DFT results

formula & case & theory & remark & result \\
\hline
a-InGaZnO4 cooled at a rate of 270 × 10¹² K/s & O atom (bonded to 1 In and 2 Ga at 1.87 to 2.09 Å), quenched structure 4, no defects & r²SCAN with semicore states & such values missed their lab check; a learned potential made the glass & quadrupole coupling C_Q of ¹⁷O 5.00 MHz \\
In-Ga-Zn oxide (amorphous, 2:1:3 metal atomic ratio) & O atom (bonded to 2 In and 2 Zn; 2.82 Å from the defect) at interstitial H (charge -1; as a hydroxyl; nearest metals Ga at 2.4 Å, Zn at 2.5 Å, Zn at 2.5 Å, In at 2.5 Å and Zn at 2.6 Å) & LAK on r²SCAN geometries & such values missed their lab check; a learned potential made the glass; it may ionize in a larger cell; metals trap two of the electrons, and in HSE06 such forms are almost never as stable as charge +1; includes a lasting rearrangement of the glass & quadrupole coupling C_Q of ¹⁷O 2.64 MHz \\
non-crystalline Ga-Zn oxide of metal composition Ga:Zn = 1:1 & O atom (bonded to 3 Ga at 1.84 to 1.96 Å), quenched structure 2, no defects & r²SCAN with semicore states & such values missed their lab check; a learned potential made the glass & quadrupole coupling C_Q of ¹⁷O 3.89 MHz \\
amorphous In-Ga-Zn oxide (In:Ga:Zn = 2:2:1) & O atom (bonded to 2 In and 1 Ga at 1.85 to 2.17 Å), defect-free, quenched sample 4 & HSE06 on r²SCAN geometries & such values missed their lab check; a learned potential made the glass & quadrupole coupling C_Q of ¹⁷O 5.43 MHz \\
In-Ga-Zn oxide (amorphous, 4:2:3 metal atomic ratio) & O atom (bonded to 2 In and 2 Zn; 2.49 Å from the defect) at an O vacancy holding one H (charge -1; as H on metal; the missing O was bonded to 3 In and 1 Zn; nearest metals In at 1.9 Å, In at 2.2 Å, In at 2.2 Å, In at 2.4 Å and Zn at 2.9 Å) & DFT (r2SCAN) & such values missed their lab check; a learned potential made the glass; it may ionize in a larger cell; metals trap two of the electrons, and in HSE06 such forms are almost never as stable as charge +1; the sign means little, as η is near 1 & quadrupole coupling C_Q of ¹⁷O 2.88 MHz; field-gradient asymmetry η 0.96 \\
In-Ga-Zn oxide (amorphous, 2:1:1 metal atomic ratio) & O atom (bonded to 2 In and 1 Ga; 2.52 Å from the defect) at an O vacancy holding one H (charge +1; as H on metal; the missing O was bonded to 1 In, 1 Ga and 2 Zn; nearest metals In at 1.9 Å, Zn at 2.0 Å, Zn at 2.1 Å, Ga at 2.2 Å and Ga at 3.6 Å) & LAK on r²SCAN geometries & such values missed their lab check; a learned potential made the glass & quadrupole coupling C_Q of ¹⁷O -3.83 MHz \\
In-Ga-Zn oxide (amorphous, 1:1:4 metal atomic ratio) & O atom (bonded to 1 Ga and 3 Zn; 2.96 Å from the defect) at an O vacancy holding one H (charge -1; as H on metal; the missing O was bonded to 1 In and 3 Zn; nearest metals Ga at 1.5 Å, In at 1.8 Å, Zn at 2.5 Å, Zn at 2.6 Å and Zn at 3.3 Å) & DFT (r2SCAN) & such values missed their lab check; a learned potential made the glass; metals trap two of the electrons, and in HSE06 such forms are almost never as stable as charge +1; the sign means little, as η is near 1 & quadrupole coupling C_Q of ¹⁷O -3.02 MHz; field-gradient asymmetry η 0.99 \\
amorphous In-Ga oxide (In:Ga = 3:1) & O atom (bonded to 2 In and 1 Ga; 2.77 Å from the defect) at an O vacancy holding two H (charge 0; as two H on metals; the missing O was bonded to 1 In and 2 Ga; nearest metals Ga at 1.8 Å, In at 2.2 Å, Ga at 2.5 Å, Ga at 2.9 Å and Ga at 3.5 Å) & DFT (r2SCAN) & such values missed their lab check; a learned potential made the glass & quadrupole coupling C_Q of ¹⁷O 5.02 MHz; field-gradient asymmetry η 0.67 \\
In-Ga-Zn oxide (amorphous, 3:1:2 metal atomic ratio) & O atom (bonded to 3 In and 1 Zn at 2.08 to 2.32 Å), quenched structure 7, no defects & DFT (r2SCAN) & such values missed their lab check; a learned potential made the glass & quadrupole coupling C_Q of ¹⁷O -3.24 MHz; field-gradient asymmetry η 0.84 \\